| Compound | Space group | System | Theory | Remark | Result | expt. |
|---|---|---|---|---|---|---|
| ScCu2InO4 | No. 164 | - | PBE | - | volume 14 Å³ per atom | - |
| delafossite AgCoO2 | R-3m | - | PBE | - | volume 11 Å³ per atom | - |
| SeBr | No. 41 | (010) biaxial strain, ε∥ = +1.6%, ε⊥ = 0 | rev-vdW-DF2 | - | mean electron effective mass 0.78 electron masses | - |
| Hg2AsF | No. 187 | biaxially strained by +0.75% in the (0001) plane | PET-OMat-S (machine-learned potential) | - | energy relative to the unstrained cell 0.748 meV/atom; mean in-plane stress, positive in tension 0.617 GPa | - |
| Cs2ScTlCl6 | Fm-3m | +1.6% biaxial strain in the (001) plane | PBEsol | - | hole mass (harmonic mean over directions) 0.679 m_e; energy relative to the unstrained cell 2.297 meV/atom; mean in-plane stress, positive in tension 0.766 GPa | - |
| MoNbWC3 | No. 156 | - | r2SCAN | - | computed band gap 0.0 eV | - |
| Dion–Jacobson layered perovskite CsLaNb2O7 | - | under uniaxial strain of -2% in the [100] direction | PBE | - | mean electron effective mass 0.52 electron masses | - |
| Li5Mn2Ni5O12 | No. 5 | - | r2SCAN | - | largest spin moment on one atom 2.980 μB | - |
| Nb5N6 | No. 193 | biaxially strained by -2% in the (11-20) plane | PBEsol | - | energy relative to the unstrained cell 16.91 meV/atom; mean in-plane stress, positive in tension -12.47 GPa | - |
| ordered Ta0.5Nb0.5N | No. 25 | - | optB86b-vdW | doubtful: it includes the strain energy of another functional's geometry | formation energy -1.4 eV per atom | - |
| TiHfCN | Pm | +1.6% uniaxial strain along [001] | PBEsol | - | density of states within about 0.4 eV of the Fermi level 0.296 states/eV per atom; energy relative to the unstrained cell 3.907 meV/atom; uniaxial stress, positive in tension 7.368 GPa | - |
| Mo3ReS5Se3 | No. 8 | biaxially strained by -1.2% in the (100) plane | PBE+D3(BJ) | - | density of states within about 0.4 eV of the Fermi level 0.238 states/eV per atom; energy relative to the unstrained cell 3.767 meV/atom; mean in-plane stress, positive in tension -2.711 GPa | - |
| MnZnAl4Te8 | No. 5 | biaxially strained by -1% in the (001) plane | PBEsol | - | net magnetic moment 0.4 μB per atom | - |
| ordered Hf0.5Zr0.5N | No. 123 | lattice fixed to that of HfTiN2 | WC | - | density of states within about 0.2 eV of the Fermi level 0.269 states/eV per atom; mean Fermi velocity 11.30 10⁵ m/s | - |
| PbTiCSn | No. 25 | 2 GPa | PBE+D3(BJ) | - | lattice constant a 3.445 Å; lattice constant b 3.490 Å; lattice constant c 7.026 Å; density 7.583 g/cm³; mean distance to the nearest neighbour 2.254 Å; shortest distance from Sn to its first shell of neighbours 2.138 Å | - |
| defect chalcopyrite ZnGa2S4 | - | - | HSE06@PBE | - | computed band gap 3.5 eV | - |
| Co2GeSi | P4/mmm | - | SevenNet-l3i5 (machine-learned potential) | doubtful: it relaxed to a cell whose proportions differ from the given one's by over 8% | lowest optical phonon at the zone centre (negative if imaginary) 110.7 cm⁻¹ | - |
| AlBN2 | P-6m2 | - | PET-MAD-S 1.6 (machine-learned potential) | doubtful: it includes the strain energy of another functional's geometry | formation energy -0.6 eV per atom | - |
| Li2CO3 | C2/m | - | PBE | - | density 2.168 g/cm³; mean distance to the nearest neighbour 1.556 Å; lattice constant a 8.696 Å; lattice constant b 4.894 Å; lattice constant c 5.429 Å; β of the conventional cell 101.6 ° | Li2CO3 (monoclinic, C2/c): density 2.11 g/cm³ |
| alpha-Si3N4 | No. 159 | biaxially strained by -0.5% in the (11-20) plane | r2SCAN | - | hole mass (harmonic mean over directions) 1.369 m_e | - |
| SnGeSiO6 | No. 3 | - | PBE0@PBE | - | computed band gap 5.3 eV | - |
| InAlO3 | R3 | - | PBE+D4 | doubtful: it includes the strain energy of another functional's geometry | energy relative to the R32 order with 75% unlike pairs 0.941 meV/atom | - |
| TlNbO4 | No. 65 | - | PBEsol | - | density 7.596 g/cm³; mean distance to the nearest neighbour 2.015 Å; lattice constant a 6.928 Å; lattice constant b 7.213 Å; lattice constant c 3.161 Å; mean distance from the Tl site to its 6 nearest neighbours 2.241 Å | - |
| TaNbMo2C2 | No. 156 | ordered P3m1 structure with 20% unlike-atom pairs | AM05 | - | density of states within about 0.4 eV of the Fermi level 0.400 states/eV per atom | - |